ScCd₂SbO₆ (P2₁/c, no. 14), temperature: 300, mass of: Cd, mass: 40.1 | Boltzmann equation in r2SCAN, with Cd's mass set to 40.1 | mean lattice thermal conductivity at 300 K by the Boltzmann equation in r2SCAN, with one element's mass changed 4.84 W/(m K) | lattice thermal conductivity in its best direction at 300 K by the Boltzmann equation in r2SCAN, with one element's mass changed 5.25 W/(m K) | lattice thermal conductivity in its worst direction at 300 K by the Boltzmann equation in r2SCAN, with one element's mass changed 4.26 W/(m K) | ratio of the best direction's lattice thermal conductivity to the worst's at 300 K by the Boltzmann equation in r2SCAN, with one element's mass changed 1.23 | mean lattice thermal conductivity with one isotope of each element at 300 K by the Boltzmann equation in r2SCAN, with one element's mass changed 4.85 W/(m K) | mean width of the phonons, as a share of their frequency, at 300 K by the Boltzmann equation in r2SCAN, with one element's mass changed 2.57 %
ZnCa₃S₄ (P-43m, no. 215), temperature: 300, mass of: Ca, mass: 24.3 | Boltzmann equation in r2SCAN, with Ca's mass set to 24.3 | mean lattice thermal conductivity at 300 K by the Boltzmann equation in r2SCAN, with one element's mass changed 5.67 W/(m K) | lattice thermal conductivity in its best direction at 300 K by the Boltzmann equation in r2SCAN, with one element's mass changed 5.67 W/(m K) | lattice thermal conductivity in its worst direction at 300 K by the Boltzmann equation in r2SCAN, with one element's mass changed 5.67 W/(m K) | ratio of the best direction's lattice thermal conductivity to the worst's at 300 K by the Boltzmann equation in r2SCAN, with one element's mass changed 1.00 | mean lattice thermal conductivity with one isotope of each element at 300 K by the Boltzmann equation in r2SCAN, with one element's mass changed 5.74 W/(m K) | mean width of the phonons, as a share of their frequency, at 300 K by the Boltzmann equation in r2SCAN, with one element's mass changed 1.57 %
Cu2GeTeS2 (Imm2), temperature: 300, mass of: Ge, mass: 28.1 | Boltzmann equation in r2SCAN, with Ge's mass set to 28.1 | mean lattice thermal conductivity at 300 K by the Boltzmann equation in r2SCAN, with one element's mass changed 5.72 W/(m K) | lattice thermal conductivity in its best direction at 300 K by the Boltzmann equation in r2SCAN, with one element's mass changed 7.21 W/(m K) | lattice thermal conductivity in its worst direction at 300 K by the Boltzmann equation in r2SCAN, with one element's mass changed 4.91 W/(m K) | ratio of the best direction's lattice thermal conductivity to the worst's at 300 K by the Boltzmann equation in r2SCAN, with one element's mass changed 1.47 | mean lattice thermal conductivity with one isotope of each element at 300 K by the Boltzmann equation in r2SCAN, with one element's mass changed 5.83 W/(m K) | mean width of the phonons, as a share of their frequency, at 300 K by the Boltzmann equation in r2SCAN, with one element's mass changed 3.22 %
HfZn₂O₄ (C2/m, no. 12), temperature: 300, mass of: Zn, mass: 112.4 | Boltzmann equation in r2SCAN, with Zn's mass set to 112.4 | mean lattice thermal conductivity at 300 K by the Boltzmann equation in r2SCAN, with one element's mass changed 12.14 W/(m K) | lattice thermal conductivity in its best direction at 300 K by the Boltzmann equation in r2SCAN, with one element's mass changed 14.66 W/(m K) | lattice thermal conductivity in its worst direction at 300 K by the Boltzmann equation in r2SCAN, with one element's mass changed 8.73 W/(m K) | ratio of the best direction's lattice thermal conductivity to the worst's at 300 K by the Boltzmann equation in r2SCAN, with one element's mass changed 1.68 | mean lattice thermal conductivity with one isotope of each element at 300 K by the Boltzmann equation in r2SCAN, with one element's mass changed 12.38 W/(m K) | mean width of the phonons, as a share of their frequency, at 300 K by the Boltzmann equation in r2SCAN, with one element's mass changed 2.07 %
ScHo₃O₆ (R-3, no. 148), temperature: 300, mass of: Ho, mass: 88.9 | Boltzmann equation in r2SCAN, with Ho's mass set to 88.9 | mean lattice thermal conductivity at 300 K by the Boltzmann equation in r2SCAN, with one element's mass changed 13.30 W/(m K) | lattice thermal conductivity in its best direction at 300 K by the Boltzmann equation in r2SCAN, with one element's mass changed 13.67 W/(m K) | lattice thermal conductivity in its worst direction at 300 K by the Boltzmann equation in r2SCAN, with one element's mass changed 12.57 W/(m K) | ratio of the best direction's lattice thermal conductivity to the worst's at 300 K by the Boltzmann equation in r2SCAN, with one element's mass changed 1.09 | mean lattice thermal conductivity with one isotope of each element at 300 K by the Boltzmann equation in r2SCAN, with one element's mass changed 13.30 W/(m K) | mean width of the phonons, as a share of their frequency, at 300 K by the Boltzmann equation in r2SCAN, with one element's mass changed 1.37 %
SnPtO₄ (P2/m, no. 10), temperature: 300, mass of: Sn, mass: 195.1 | Boltzmann equation in r2SCAN, with Sn's mass set to 195.1 | mean lattice thermal conductivity at 300 K by the Boltzmann equation in r2SCAN, with one element's mass changed 26.29 W/(m K) | lattice thermal conductivity in its best direction at 300 K by the Boltzmann equation in r2SCAN, with one element's mass changed 37.14 W/(m K) | lattice thermal conductivity in its worst direction at 300 K by the Boltzmann equation in r2SCAN, with one element's mass changed 18.92 W/(m K) | ratio of the best direction's lattice thermal conductivity to the worst's at 300 K by the Boltzmann equation in r2SCAN, with one element's mass changed 1.96 | mean lattice thermal conductivity with one isotope of each element at 300 K by the Boltzmann equation in r2SCAN, with one element's mass changed 27.06 W/(m K) | mean width of the phonons, as a share of their frequency, at 300 K by the Boltzmann equation in r2SCAN, with one element's mass changed 1.02 %
ordered GaSb₀.₁₂₅P₀.₈₇₅ (F-43m, no. 216), temperature: 300, mass of: Sb, mass: 31.0 | Boltzmann equation in r2SCAN, with Sb's mass set to 31 | mean lattice thermal conductivity at 300 K by the Boltzmann equation in r2SCAN, with one element's mass changed 55.80 W/(m K) | lattice thermal conductivity in its best direction at 300 K by the Boltzmann equation in r2SCAN, with one element's mass changed 55.80 W/(m K) | lattice thermal conductivity in its worst direction at 300 K by the Boltzmann equation in r2SCAN, with one element's mass changed 55.80 W/(m K) | ratio of the best direction's lattice thermal conductivity to the worst's at 300 K by the Boltzmann equation in r2SCAN, with one element's mass changed 1.00 | mean lattice thermal conductivity with one isotope of each element at 300 K by the Boltzmann equation in r2SCAN, with one element's mass changed 59.19 W/(m K) | mean width of the phonons, as a share of their frequency, at 300 K by the Boltzmann equation in r2SCAN, with one element's mass changed 0.61 %
CdMg₂Te₃ (Cc, no. 9), temperature: 300, grain: 20, mass of: Cd, mass: 200.6 | Boltzmann equation in r2SCAN+rVV10, with Cd's mass set to 200.6 | mean lattice thermal conductivity at 300 K by the Boltzmann equation in r2SCAN, with one element's mass changed 3.09 W/(m K) | lattice thermal conductivity in its best direction at 300 K by the Boltzmann equation in r2SCAN, with one element's mass changed 3.34 W/(m K) | lattice thermal conductivity in its worst direction at 300 K by the Boltzmann equation in r2SCAN, with one element's mass changed 2.80 W/(m K) | ratio of the best direction's lattice thermal conductivity to the worst's at 300 K by the Boltzmann equation in r2SCAN, with one element's mass changed 1.19 | mean lattice thermal conductivity with one isotope of each element at 300 K by the Boltzmann equation in r2SCAN, with one element's mass changed 3.14 W/(m K) | mean width of the phonons, as a share of their frequency, at 300 K by the Boltzmann equation in r2SCAN, with one element's mass changed 1.31 %
ZnMg₂S₃ (Cmc2₁, no. 36), temperature: 300, mass of: Zn, mass: 24.3 | Boltzmann equation in r2SCAN+rVV10, with Zn's mass set to 24.3 | mean lattice thermal conductivity at 300 K by the Boltzmann equation in r2SCAN, with one element's mass changed 27.32 W/(m K) | lattice thermal conductivity in its best direction at 300 K by the Boltzmann equation in r2SCAN, with one element's mass changed 28.25 W/(m K) | lattice thermal conductivity in its worst direction at 300 K by the Boltzmann equation in r2SCAN, with one element's mass changed 25.58 W/(m K) | ratio of the best direction's lattice thermal conductivity to the worst's at 300 K by the Boltzmann equation in r2SCAN, with one element's mass changed 1.10 | mean lattice thermal conductivity with one isotope of each element at 300 K by the Boltzmann equation in r2SCAN, with one element's mass changed 28.53 W/(m K) | mean width of the phonons, as a share of their frequency, at 300 K by the Boltzmann equation in r2SCAN, with one element's mass changed 0.70 %
GaCuSiSe₄ (I-4, no. 82), temperature: 300, mass of: Cu, mass: 200.6 | Boltzmann equation in r2SCAN, with Cu's mass set to 200.6 | mean lattice thermal conductivity at 300 K by the Boltzmann equation in r2SCAN, with one element's mass changed 3.98 W/(m K) | lattice thermal conductivity in its best direction at 300 K by the Boltzmann equation in r2SCAN, with one element's mass changed 4.43 W/(m K) | lattice thermal conductivity in its worst direction at 300 K by the Boltzmann equation in r2SCAN, with one element's mass changed 3.76 W/(m K) | ratio of the best direction's lattice thermal conductivity to the worst's at 300 K by the Boltzmann equation in r2SCAN, with one element's mass changed 1.18 | mean lattice thermal conductivity with one isotope of each element at 300 K by the Boltzmann equation in r2SCAN, with one element's mass changed 4.02 W/(m K) | mean width of the phonons, as a share of their frequency, at 300 K by the Boltzmann equation in r2SCAN, with one element's mass changed 1.88 %
thoreaulite (Ta₂SnO₆), temperature: 300, mass of: Ta, mass: 92.9 | Boltzmann equation in r2SCAN, with Ta's mass set to 92.9 | mean lattice thermal conductivity at 300 K by the Boltzmann equation in r2SCAN, with one element's mass changed 3.23 W/(m K) | lattice thermal conductivity in its best direction at 300 K by the Boltzmann equation in r2SCAN, with one element's mass changed 4.24 W/(m K) | lattice thermal conductivity in its worst direction at 300 K by the Boltzmann equation in r2SCAN, with one element's mass changed 2.35 W/(m K) | ratio of the best direction's lattice thermal conductivity to the worst's at 300 K by the Boltzmann equation in r2SCAN, with one element's mass changed 1.80 | mean lattice thermal conductivity with one isotope of each element at 300 K by the Boltzmann equation in r2SCAN, with one element's mass changed 3.24 W/(m K) | mean width of the phonons, as a share of their frequency, at 300 K by the Boltzmann equation in r2SCAN, with one element's mass changed 3.13 %
MgCdSi2P4 (I-4), temperature: 300, mass of: P, mass: 74.9 | Boltzmann equation in r2SCAN, with P's mass set to 74.9 | mean lattice thermal conductivity at 300 K by the Boltzmann equation in r2SCAN, with one element's mass changed 13.40 W/(m K) | lattice thermal conductivity in its best direction at 300 K by the Boltzmann equation in r2SCAN, with one element's mass changed 13.70 W/(m K) | lattice thermal conductivity in its worst direction at 300 K by the Boltzmann equation in r2SCAN, with one element's mass changed 12.78 W/(m K) | ratio of the best direction's lattice thermal conductivity to the worst's at 300 K by the Boltzmann equation in r2SCAN, with one element's mass changed 1.07 | mean lattice thermal conductivity with one isotope of each element at 300 K by the Boltzmann equation in r2SCAN, with one element's mass changed 13.67 W/(m K) | mean width of the phonons, as a share of their frequency, at 300 K by the Boltzmann equation in r2SCAN, with one element's mass changed 0.63 %
GaGeO₃ (P-31m, no. 162), temperature: 300, mass of: Ge, mass: 28.1 | Boltzmann equation in r2SCAN, with Ge's mass set to 28.1 | mean lattice thermal conductivity at 300 K by the Boltzmann equation in r2SCAN, with one element's mass changed 27.38 W/(m K) | lattice thermal conductivity in its best direction at 300 K by the Boltzmann equation in r2SCAN, with one element's mass changed 30.06 W/(m K) | lattice thermal conductivity in its worst direction at 300 K by the Boltzmann equation in r2SCAN, with one element's mass changed 22.02 W/(m K) | ratio of the best direction's lattice thermal conductivity to the worst's at 300 K by the Boltzmann equation in r2SCAN, with one element's mass changed 1.37 | mean lattice thermal conductivity with one isotope of each element at 300 K by the Boltzmann equation in r2SCAN, with one element's mass changed 27.70 W/(m K) | mean width of the phonons, as a share of their frequency, at 300 K by the Boltzmann equation in r2SCAN, with one element's mass changed 1.14 %
In₃AsSe₃ (Cm, no. 8), temperature: 300, mass of: In, mass: 204.4 | Boltzmann equation in r2SCAN+rVV10, with In's mass set to 204.4 | mean lattice thermal conductivity at 300 K by the Boltzmann equation in r2SCAN, with one element's mass changed 2.21 W/(m K) | lattice thermal conductivity in its best direction at 300 K by the Boltzmann equation in r2SCAN, with one element's mass changed 3.14 W/(m K) | lattice thermal conductivity in its worst direction at 300 K by the Boltzmann equation in r2SCAN, with one element's mass changed 1.46 W/(m K) | ratio of the best direction's lattice thermal conductivity to the worst's at 300 K by the Boltzmann equation in r2SCAN, with one element's mass changed 2.15 | mean lattice thermal conductivity with one isotope of each element at 300 K by the Boltzmann equation in r2SCAN, with one element's mass changed 2.23 W/(m K) | mean width of the phonons, as a share of their frequency, at 300 K by the Boltzmann equation in r2SCAN, with one element's mass changed 1.70 %
CdCu₂PbSeS₃ (Cm, no. 8), temperature: 300, mass of: Pb, mass: 118.7 | Boltzmann equation in r2SCAN, with Pb's mass set to 118.7 (remark: without scattering by electrons; metallic, and in good metals electrons carry most of the heat; the lattice part leaves out scattering by electrons, so may be too high) | mean lattice thermal conductivity at 300 K by the Boltzmann equation in r2SCAN, with one element's mass changed 4.61 W/(m K) | lattice thermal conductivity in its best direction at 300 K by the Boltzmann equation in r2SCAN, with one element's mass changed 5.32 W/(m K) | lattice thermal conductivity in its worst direction at 300 K by the Boltzmann equation in r2SCAN, with one element's mass changed 3.70 W/(m K) | ratio of the best direction's lattice thermal conductivity to the worst's at 300 K by the Boltzmann equation in r2SCAN, with one element's mass changed 1.44 | mean lattice thermal conductivity with one isotope of each element at 300 K by the Boltzmann equation in r2SCAN, with one element's mass changed 4.66 W/(m K) | lattice thermal conductivity along a at 300 K by the Boltzmann equation in r2SCAN, with one element's mass changed 5.32 W/(m K)
Cu3PSe2S2 (C2), temperature: 300, mass of: P, mass: 200.0 | Boltzmann equation in r2SCAN, with P's mass set to 200 | mean lattice thermal conductivity at 300 K by the Boltzmann equation in r2SCAN, with one element's mass changed 4.17 W/(m K) | lattice thermal conductivity in its best direction at 300 K by the Boltzmann equation in r2SCAN, with one element's mass changed 4.60 W/(m K) | lattice thermal conductivity in its worst direction at 300 K by the Boltzmann equation in r2SCAN, with one element's mass changed 3.86 W/(m K) | ratio of the best direction's lattice thermal conductivity to the worst's at 300 K by the Boltzmann equation in r2SCAN, with one element's mass changed 1.19 | mean lattice thermal conductivity with one isotope of each element at 300 K by the Boltzmann equation in r2SCAN, with one element's mass changed 4.18 W/(m K) | mean width of the phonons, as a share of their frequency, at 300 K by the Boltzmann equation in r2SCAN, with one element's mass changed 4.24 %